DFT results

- Zr adatom on a free-standing 1T-HfS2 monolayer containing a single top-layer S vacancy, at the saddle point for penetration through the sheet: r2SCAN+rVV10 (remark: the spin state depends on the k-mesh) Hirshfeld-partitioned spin magnetization on Zr 0.00 μ_B, total spin moment M_tot 0.0 μ_B